Computed values

Q: What does PBEsol give for Cu2GeSSe2 [Imm2]?
A: The incompressibility is 75 GPa.

Task: estimate the rev-vdW-DF2 result for CoNi<sub>2</sub>Al<sub>4</sub>(0001) [R-3m, #166] (slab thickness = 12.9 Å) (remark: doubtful: it includes the strain energy of another functional's geometry).
Answer: γ<sub>surf</sub> 1.78 J m-2